Simulation summary

According to r²SCAN ΔSCF on r²SCAN+rVV10 geometries, a surface Pt atom (bonded to 9 Pt, and to Co of the adsorbate; level with the adsorbate-free surface's top heavy atom; one of 2 alike) beside the adsorbed product of the step Co(C5H5)(CO)* → Co(C5H5)* + CO* (earlier: CoCp(CO)2 dissociates at its bond to CO) on pristine platinum (111) substrate (adsorbed at a surface density of 0.94 × 10¹⁴ per cm²) (remark: its lab check passed, but had no case like this; the program warned about the relaxation's electronic state; the product may have lower forms) has a Pt 4f7/2 core-level binding energy relative to E_F (calibrated against one experimental peak) of 71.09 eV, an E_B(Pt 4f7/2) − E_B(substrate Pt 4f7/2) of 0.03 eV, an initial-state contribution to the substrate-referenced platinum 4f7/2 binding-energy shift of -0.15 eV and a Pt 4f7/2 final-state shift vs. the substrate line of 0.18 eV.